Computed values

r²SCAN+rVV10 predicts that the reaction O-WF5* + tBuOH → O-WF4(OtBu)* + HF (co-reactant's ligand exchange; following O-H* + WF6 → O-WF5* + HF; the grafted W is bonded to one O of the surface) on α-cristobalite SiO2(101) surface with 4.9 single silanol groups/nm² (1.63 nm² cell) has a vibrational zero-point contribution to the energy barrier from the adsorbed state of -0.10 eV, a ZPE contribution to the barrier height measured from the separated reactants of -0.08 eV, a ZPE correction to the pre-reaction adsorption energy of 0.02 eV and a zero-point energy correction to the reaction energy (separated reactants to separated products) of -0.11 eV.
r²SCAN+rVV10 gives the etch step (*Ge)3Ge(CH3) + H2O(g) → (*Ge)2Ge(CH3)(OH) + *GeH (H2O breaking the Ge-Ge back bond) on hydrogen-terminated germanium (111) with one Ge-H bond per top-layer atom (1.25 nm² cell) a zero-point energy term ΔZPE in the reaction barrier from the adsorbed state of -0.06 eV, a zero-point vibrational energy (ZPVE) contribution to the transition state energy relative to isolated reactants of -0.04 eV, a zero-point energy correction to the adsorption energy prior to reaction of 0.02 eV and a ZPE correction to the reaction energy (separated reactants → product) of 0.01 eV.
r²SCAN+rVV10 gives the reaction GeH3SiH3(g) → GeH2SiH3* + H* (dissociative adsorption) at neighbouring atoms of two dimers in one row (bare Si and bare Si) on H/Si(001)-(2×1), H-covered everywhere but the reaction site (2.36 nm² cell) a ZPE shift of the forward reaction barrier, from the adsorbed state of -0.02 eV, a zero-point vibrational energy (ZPVE) correction to the TS energy, relative to the separated reactants of -0.01 eV, a ZPE correction to the adsorption energy of the unreacted adsorbed state of 0.00 eV and a zero-point energy correction to the reaction energy from the separated reactants to the product of 0.05 eV.